r2SCAN+rVV10 predicts that the reaction NH2(g) + H* → NH3(g) (abstraction by a radical) at a surface In atom on H/InN(0001) (fractional H surface coverage 0.75, slab supercell with 1.30 nm² surface area per side) (remark: its electronic state is in doubt) has a zero-point vibrational contribution to the energy of reaction, from isolated reactants to isolated products of 0.25 eV.
r2SCAN+rVV10 gives the reaction Si-O + HBr → Si-Br + H-O of one molecule with one Si-O bond in Hf2Si2O5N2 in the amorphous state (one bond chosen for a low TS, 1.61 Å long, coordination 3 O + 1 N at the attacked Si and 2 Si at the leaving O, angle at that O 176°) (remark: a learned potential made the glass; other bonds change too; the attacked bond doesn't fully break) a ZPE(products) − ZPE(free reactant molecule) − ZPE(empty glass) of 0.13 eV.
r2SCAN+rVV10 predicts that the reaction O-Zr(NEtMe)3* + OH → O-Zr(NEtMe)2(NMeCHMe)* + H2O (hydrogen abstraction by a radical; following O-H* + Zr(NEtMe)4 → O-Zr(NEtMe)3* + HNEtMe; the grafted Zr is bonded to one O and one OH of the surface) on (101) face of α-cristobalite (SiO2) bearing 4.9 single silanols (≡Si–OH) per square nanometre (periodic cell with a 1.63 nm² cross section) has a vibrational zero-point energy of the separated products relative to the separated reactants of -0.03 eV.
r2SCAN+rVV10 predicts that the reaction I* + H* → HI(g) (recombinative desorption) at neighbouring atoms of two dimers in one row (Ge-I and Sn-H) on otherwise H-covered Ge(001)-2×1 (2.56 nm² cell) has a zero-point correction to ΔE_rxn, to the separated products of -0.06 eV.